Crystal, Method, Remark, Result
Fm-3m K2Te(110) on Fm-3m Rb2SnCl6(110), r2SCAN+rVV10, -, ideal work of separation 0.18 J/m²; shortest interfacial contact distance 3.10 Å; interface dipole (ID) -0.68 eV
P4/mmm NbRu(101) on I-42m Cu2HgSiTe4(001), r2SCAN+rVV10, -, shortest interfacial contact distance 2.58 Å; interface dipole (ID) -0.11 eV
β-Al0.75In0.25GaO3/β-Ga2O3 on β-Ga2O3(010), a dielectric-dependent hybrid + spin-orbit coupling, this method failed a lab check: barrier for holes, valence-band offset (β-Al0.75In0.25GaO3 minus β-Ga2O3) 0.018 eV
W2B (101)/W (110) interface, r2SCAN+rVV10, -, ideal work of separation 5.60 J/m²; adhesion work (no more than twice the surface energy of the metal) 5.60 J/m²; wetting angle 64 degrees; interfacial spacing d 1.95 Å
C2/m Ca3V2O8(100) on Cmc21 Gd3GaO6(110), r2SCAN+rVV10 with HSE06 band edges, 4f levels left out, valence-band offset (Ca3V2O8 minus Gd3GaO6) -0.29 eV; conduction-band offset (Ca3V2O8 minus Gd3GaO6) -0.61 eV
Sc5Sn3 on AlN(0001), DFT-r2SCAN, -, interfacial energy per unit area (γ_int) 1.32 J/m²
crystalline Nb3Al on amorphous Al2O3 with 7 O/nm² between them, r2SCAN with HSE06 band edges, a learned potential made the glass; doubtful, p-type barrier height 4.255 eV
ZnTe (110)/CuInTe2 (110) heterojunction, r2SCAN+rVV10 with dielectric-dependent hybrid r2SCAN band edges, this method missed its lab check, conduction-band offset (ZnTe minus CuInTe2) 0.94 eV